DFT results

A (010) thin film of RhCu$_{5}$ (about 7 Å thick, with Pt for the outermost Cu) was studied in DFT (r2SCAN), where its E$_{vac}$ − E$_{F}$ equals 5.55 eV. The (0001) surface of Li2ZnSi (space group P63/mmc) (12.2 Å film) was studied in DFT (LDA) (remark: doubtful), where its E$_{vac}$ − E$_{F}$ equals 2.15 eV. Within rVV10, a (110)-oriented CsCl-type VRu surface (8.4 Å film) is found to have an E$_{vac}$ − E$_{F}$ of 4.87 eV. Within DFT (LDA), the $\mathrm{Sb_{Ta}}$ defect in a sheet of tantalum diselenide (TaSe$_{2}$) (1 in 12) (remark: doubtful) is found to have an E$_{vac}$ − E$_{F}$ of 5.74 eV. The (110) surface of NbRu2RhAl2 (space group P4mm) (8.6 Å film) was studied in r²SCAN+SOC, where its E$_{vac}$ − E$_{F}$ equals 4.61 eV. The (010) surface of CuIn3 (space group P21/m) (11.8 Å film) was studied in hybrid DFT (HSE06), where its E$_{vac}$ − E$_{F}$ equals 4.01 eV. Within DFT (r2SCAN), a (001)-oriented Ba$_{2}$VS$_{4}$ surface (space group I4/mmm) (15.6 Å film) is found to have an E$_{vac}$ − E$_{F}$ of 4.02 eV. Within optPBE-vdW, a (001)-oriented Mg$_{5}$Pt$_{6}$In surface (space group Immm) (18.8 Å film) is found to have an E$_{vac}$ − E$_{F}$ of 4.37 eV. a (10-10)-oriented WCo$_{5}$ surface (space group P-62m) (7.5 Å film) was studied in DFT-PBEsol, where its E$_{vac}$ − E$_{F}$ equals 4.66 eV. The (001) surface of ScTi3 (space group Cmcm) (7.0 Å film) was studied in TM, where its E$_{vac}$ − E$_{F}$ equals 4.16 eV. Within HISS, the (10-10) surface of Hf3Au2CuAl3 (space group P-62m) (11.6 Å film) is found to have an E$_{vac}$ − E$_{F}$ of 4.11 eV. a (100)-oriented VW surface (space group P4/nmm) (9.2 Å film) was studied in hybrid DFT (HSE06), where its E$_{vac}$ − E$_{F}$ equals 4.00 eV.